DFT results

compound & symmetry & case & theory & result \\
\hline
AlGeTe$_{3}$ & P$\bar{3}$1m, no. 162 & temperature: 600, carriers: electrons, doping: 19 & AMSET, without screening, in r2SCAN with spin-orbit coupling & electron mobility at 600 K (AMSET) 42 cm2/V·s; S (AMSET, n$_{e}$ = 10¹⁹ cm⁻³, T = 600 K) -446 μV/K; AMSET power factor at 600 K and optimal electron doping 39.1 μW/(cm K²) \\
YNiSb & F-43m & - & AMSET without the carriers' screening of phonons (r2SCAN's bands fitted to HSE06's, with spin-orbit coupling) & electron mobility at 600 K (AMSET) 105 cm2/V·s; AMSET power factor at 600 K and optimal electron doping 131.1 μW/(cm K²); S (AMSET, n$_{e}$ = 10¹⁹ cm⁻³, T = 600 K) -438 μV/K; maximum figure of merit zT under electron doping at 600 K using an assumed lattice thermal conductivity 2.53; AMSET electron mobility along the second-best axis at 600 K 105 cm2/V·s; intrinsic electron–polar-phonon scattering rate at 600 K 29.7 per ps \\
Ga$_{2}$SrS$_{4}$ & Cccm, no. 66 & - & AMSET without the carriers' screening of phonons (r2SCAN's bands fitted to HSE06's, with spin-orbit coupling) & electron mobility at 600 K (AMSET) 13 cm2/V·s; AMSET power factor at 600 K and optimal electron doping 4.6 μW/(cm K²); S (AMSET, n$_{e}$ = 10¹⁹ cm⁻³, T = 600 K) -327 μV/K; maximum figure of merit zT under electron doping at 600 K using an assumed lattice thermal conductivity 0.22; AMSET electron mobility along the second-best axis at 600 K 12 cm2/V·s; intrinsic electron–polar-phonon scattering rate at 600 K 271.9 per ps \\
ZnMg$_{8}$N$_{6}$ & P6$_{3}$/mcm, no. 193 & - & AMSET without the carriers' screening of phonons (r2SCAN's bands fitted to HSE06's, with spin-orbit coupling) & electron mobility at 600 K (AMSET) 72 cm2/V·s; AMSET power factor at 600 K and optimal electron doping 2.7 μW/(cm K²); S (AMSET, n$_{e}$ = 10¹⁹ cm⁻³, T = 600 K) -173 μV/K; maximum figure of merit zT under electron doping at 600 K using an assumed lattice thermal conductivity 0.14; AMSET electron mobility along the second-best axis at 600 K 70 cm2/V·s; intrinsic electron–polar-phonon scattering rate at 600 K 111.5 per ps \\
CeOBr$_{2}$ & P6$_{3}$/mmc, no. 194 & - & AMSET without the carriers' screening of phonons (r2SCAN's bands fitted to HSE06's, with spin-orbit coupling) & electron mobility at 600 K (AMSET) 0.0 cm2/V·s; AMSET power factor at 600 K and optimal electron doping 0.5 μW/(cm K²); S (AMSET, n$_{e}$ = 10¹⁹ cm⁻³, T = 600 K) -721 μV/K; maximum figure of merit zT under electron doping at 600 K using an assumed lattice thermal conductivity 0.03; AMSET electron mobility along the second-best axis at 600 K 0.0 cm2/V·s; intrinsic electron–polar-phonon scattering rate at 600 K 730.6 per ps \\
(C5H5NBr)(BF4) & C2/c & - & AMSET without the carriers' screening of phonons (r2SCAN's bands fitted to HSE06's, with spin-orbit coupling) & electron mobility at 600 K (AMSET) 0.0 cm2/V·s; AMSET power factor at 600 K and optimal electron doping 0.7 μW/(cm K²); S (AMSET, n$_{e}$ = 10¹⁹ cm⁻³, T = 600 K) -555 μV/K; maximum figure of merit zT under electron doping at 600 K using an assumed lattice thermal conductivity 0.04; AMSET electron mobility along the second-best axis at 600 K 0.0 cm2/V·s; intrinsic electron–polar-phonon scattering rate at 600 K 1825.3 per ps \\
Cd$_{4}$TeSe$_{3}$ & P$\bar{4}$3m, no. 215 & - & AMSET without the carriers' screening of phonons (r2SCAN's bands fitted to HSE06's, with spin-orbit coupling) & electron mobility at 600 K (AMSET) 188 cm2/V·s; AMSET power factor at 600 K and optimal electron doping 3.9 μW/(cm K²); S (AMSET, n$_{e}$ = 10¹⁹ cm⁻³, T = 600 K) -135 μV/K; maximum figure of merit zT under electron doping at 600 K using an assumed lattice thermal conductivity 0.20; AMSET electron mobility along the second-best axis at 600 K 188 cm2/V·s; intrinsic electron–polar-phonon scattering rate at 600 K 72.1 per ps \\
GeSiS$_{4}$ & I$\bar{4}$, no. 82 & - & AMSET without the carriers' screening of phonons (r2SCAN's bands fitted to HSE06's, with spin-orbit coupling) & electron mobility at 600 K (AMSET) 7 cm2/V·s; AMSET power factor at 600 K and optimal electron doping 3.4 μW/(cm K²); S (AMSET, n$_{e}$ = 10¹⁹ cm⁻³, T = 600 K) -388 μV/K; maximum figure of merit zT under electron doping at 600 K using an assumed lattice thermal conductivity 0.18; AMSET electron mobility along the second-best axis at 600 K 5 cm2/V·s; intrinsic electron–polar-phonon scattering rate at 600 K 206.1 per ps \\
hexagonal CdTe & - & - & AMSET without the carriers' screening of phonons (r2SCAN's bands fitted to HSE06's, with spin-orbit coupling) & electron mobility at 600 K (AMSET) 235 cm2/V·s; AMSET power factor at 600 K and optimal electron doping 4.5 μW/(cm K²); S (AMSET, n$_{e}$ = 10¹⁹ cm⁻³, T = 600 K) -130 μV/K; maximum figure of merit zT under electron doping at 600 K using an assumed lattice thermal conductivity 0.23; AMSET electron mobility along the second-best axis at 600 K 223 cm2/V·s; intrinsic electron–polar-phonon scattering rate at 600 K 61.3 per ps \\
Hg$_{3}$Tl$_{2}$Te$_{4}$ & C2/c, no. 15 & - & AMSET without the carriers' screening of phonons (r2SCAN's bands fitted to HSE06's, with spin-orbit coupling) & electron mobility at 600 K (AMSET) 24 cm2/V·s; AMSET power factor at 600 K and optimal electron doping 15.5 μW/(cm K²); S (AMSET, n$_{e}$ = 10¹⁹ cm⁻³, T = 600 K) -389 μV/K; maximum figure of merit zT under electron doping at 600 K using an assumed lattice thermal conductivity 0.63; AMSET electron mobility along the second-best axis at 600 K 27 cm2/V·s; intrinsic electron–polar-phonon scattering rate at 600 K 158.3 per ps \\
2H-SnS2 & P-3m1 & - & AMSET without the carriers' screening of phonons (r2SCAN's bands fitted to HSE06's, with spin-orbit coupling) & electron mobility at 600 K (AMSET) 24 cm2/V·s; AMSET power factor at 600 K and optimal electron doping 17.7 μW/(cm K²); S (AMSET, n$_{e}$ = 10¹⁹ cm⁻³, T = 600 K) -420 μV/K; maximum figure of merit zT under electron doping at 600 K using an assumed lattice thermal conductivity 0.70; AMSET electron mobility along the second-best axis at 600 K 28 cm2/V·s; intrinsic electron–polar-phonon scattering rate at 600 K 155.8 per ps \\
Cd$_{2}$SiS$_{4}$ & I$\bar{4}$2m, no. 121 & - & AMSET without the carriers' screening of phonons (r2SCAN's bands fitted to HSE06's, with spin-orbit coupling) & electron mobility at 600 K (AMSET) 31 cm2/V·s; AMSET power factor at 600 K and optimal electron doping 2.6 μW/(cm K²); S (AMSET, n$_{e}$ = 10¹⁹ cm⁻³, T = 600 K) -221 μV/K; maximum figure of merit zT under electron doping at 600 K using an assumed lattice thermal conductivity 0.13; AMSET electron mobility along the second-best axis at 600 K 32 cm2/V·s; intrinsic electron–polar-phonon scattering rate at 600 K 198.9 per ps \\